First-principles data

gaseous GaH3(AsH3), name: (arsine)trihydridogallium | r²SCAN-D4//ωB97X-D3(BJ) (remark: not checked against measurements) | IE_v: 9.98 eV | adiabatic ionization potential: 9.02 eV | adiabatic EA with the anion optimized to a complex of weakly interacting fragments: 0.70 eV | vertical photodetachment energy of the anion (loosely associated fragments): 2.56 eV
gaseous HfCl4(PH3), name: tetrachloro(phosphine)hafnium | PBE0-D3(BJ)//ωB97X-D3(BJ) (remark: not checked against measurements) | IE_v: 10.17 eV | adiabatic ionization potential: 9.51 eV | E(neutral) − E(anion) with both at the neutral equilibrium geometry: 0.62 eV | EA (adiabatic): 1.09 eV | vertical detachment energy of the anion: 1.87 eV
gaseous MeSH, name: methanethiol | r²SCAN-D4//ωB97X-D3(BJ) (remark: this method's mean absolute error is over its lab check's limit) | IE_v: 9.27 eV
gaseous GeH2(NMe2), name: (dimethylamido)dihydridogermanium | CCSD(T)//ωB97X-D3(BJ) (remark: not checked against measurements) | IE_v: 7.07 eV | adiabatic ionization potential: 6.37 eV | E(neutral) − E(anion) with both at the neutral equilibrium geometry: 0.79 eV | EA (adiabatic): 1.55 eV | vertical detachment energy of the anion: 2.41 eV